Calculated properties

Q: What does r²SCAN give for Ag2AlO(BO3) (space group P-3, no. 147)?
A: The density ρ is 5.88 g cm⁻³, the energy above the lowest-energy combination of other phases is 74 meV atom⁻¹ and the cohesive energy is 5.22 eV per atom.

Task: estimate the r²SCAN result for YCuSi (yttrium copper silicide) (space group P-6m2, no. 187) (spin-restricted).
Answer: density ρ 5.31 g cm⁻³, cohesive energy 4.94 eV per atom and N(EF) 0.506 per eV per atom

Task: estimate the r²SCAN result for Hf3WN6 (space group Cmc21) (no spin).
Answer: density ρ 10.93 g cm⁻³ and cohesive energy 7.01 eV per atom

Q: What does r²SCAN give for TiMn3Al2Ge2 (titanium manganese aluminum germanide) (space group P-4m2, no. 115)?
A: The density ρ is 5.91 g cm⁻³, the cohesive energy is 3.92 eV per atom and the N(EF) is 0.511 per eV per atom.

Q: What does r²SCAN give for BaCrMoTe4 (barium chromium molybdenum telluride) (space group Pnma, no. 62)?
A: The density ρ is 6.37 g cm⁻³, the energy above the lowest-energy combination of other phases is 116 meV atom⁻¹ and the cohesive energy is 3.65 eV per atom.

Task: estimate the r²SCAN result for LiAl2NbO6 (lithium aluminum niobium oxide) (space group R3, no. 146).
Answer: density ρ 4.37 g cm⁻³, energy above the lowest-energy combination of other phases 72 meV atom⁻¹ and cohesive energy 6.21 eV per atom

Task: estimate the r2SCAN+U result for Ca4NiO5 (calcium nickel oxide) (space group C2/m, no. 12).
Answer: density ρ 3.89 g cm⁻³

Task: estimate the optB86b-vdW result for W4Sb2Se11 (space group P3, no. 143).
Answer: density ρ 7.14 g cm⁻³ and energy above the lowest-energy combination of other phases 63 meV atom⁻¹

Task: estimate the r²SCAN result for Zr9C8Sb2 (space group R-3m, no. 166).
Answer: density ρ 6.55 g cm⁻³, energy above the lowest-energy combination of other phases 14 meV atom⁻¹, cohesive energy 7.10 eV per atom and N(EF) 0.21 per eV per atom

Q: What does r²SCAN give for KYS2 (potassium yttrium sulfide) (space group I41/amd, no. 141)?
A: The density ρ is 3.16 g cm⁻³, the energy above the lowest-energy combination of other phases is 161 meV atom⁻¹ and the cohesive energy is 4.75 eV per atom.

Task: estimate the r2SCAN+U result for Mg2TiO3 (magnesium titanium oxide) (space group Immm, no. 71).
Answer: density ρ 4.03 g cm⁻³ and energy above the lowest-energy combination of other phases 103 meV atom⁻¹

Task: estimate the r²SCAN result for SrCrCoPdP3 (space group Pbcm, no. 57).
Answer: density ρ 5.54 g cm⁻³, energy above the lowest-energy combination of other phases 115 meV atom⁻¹, cohesive energy 4.15 eV per atom and N(EF) 0.35 per eV per atom

Task: estimate the r²SCAN result for the Zr-Ni-Ag compound ZrNiAg2 (space group Pmmn, no. 59).
Answer: density ρ 8.96 g cm⁻³, energy above the lowest-energy combination of other phases 18 meV atom⁻¹, cohesive energy 4.23 eV per atom and N(EF) 0.55 per eV per atom

Task: estimate the r²SCAN result for Sc3Fe3BeSi2 (space group P-62m).
Answer: density ρ 4.46 g cm⁻³, cohesive energy 4.79 eV per atom and N(EF) 0.399 per eV per atom

Task: estimate the r2SCAN+rVV10 result for Zr2MoO7 (zirconium molybdenum oxide) (space group P-1, no. 2).
Answer: density ρ 5.14 g cm⁻³, energy above the lowest-energy combination of other phases 72 meV atom⁻¹ and cohesive energy 6.84 eV per atom

Q: What does r²SCAN give for Cs3CI2 (space group R-3c, no. 167)?
A: The density ρ is 3.62 g cm⁻³, the energy above the lowest-energy combination of other phases is 110 meV atom⁻¹ and the cohesive energy is 3.12 eV per atom.

Q: What does r²SCAN give for BaMn3Se4 (barium manganese selenide) (space group P3121, no. 152)?
A: The density ρ is 4.23 g cm⁻³, the energy above the lowest-energy combination of other phases is 96 meV atom⁻¹ and the cohesive energy is 3.95 eV per atom.

Task: estimate the r²SCAN result for Be3In2O4 (space group P-421m).
Answer: density ρ 4.93 g cm⁻³, energy above the lowest-energy combination of other phases 54 meV atom⁻¹, cohesive energy 5.34 eV per atom and N(EF) 0.06 per eV per atom

Task: estimate the r2SCAN+rVV10 result for Co3Ag3Sb4 (space group C2/m).
Answer: density ρ 9.25 g cm⁻³, cohesive energy 3.54 eV per atom and N(EF) 0.447 per eV per atom

Q: What does r²SCAN give for Ca3LaAlAs4 (calcium lanthanum aluminum arsenide) (space group Cc, no. 9)?
A: The density ρ is 4.11 g cm⁻³, the energy above the lowest-energy combination of other phases is 42 meV atom⁻¹ and the cohesive energy is 4.16 eV per atom.

Task: estimate the r2SCAN+U result for Ba3Ni2O5 (space group C2).
Answer: density ρ 5.73 g cm⁻³ and energy above the lowest-energy combination of other phases 96 meV atom⁻¹

Q: What does r2SCAN+rVV10 give for CsCl-type HfOs?
A: The density ρ is 18.10 g cm⁻³, the energy above the lowest-energy combination of other phases is -244 meV atom⁻¹, the cohesive energy is 8.41 eV per atom and the N(EF) is 0.13 per eV per atom.

In the lab, V2WO7 (monoclinic, C2) shows a density of 5.41 g/cm³ (directly measured, not X-ray).
Task: estimate the r2SCAN+U+rVV10 result for V2WO7 (vanadium tungsten oxide) (space group Imm2, no. 44).
Answer: density ρ 5.38 g cm⁻³ and energy above the lowest-energy combination of other phases 64 meV atom⁻¹

Q: What does r2SCAN+rVV10 give for Ba2SrSiO (space group Pnma)?
A: The density ρ is 4.68 g cm⁻³ and the cohesive energy is 4.26 eV per atom.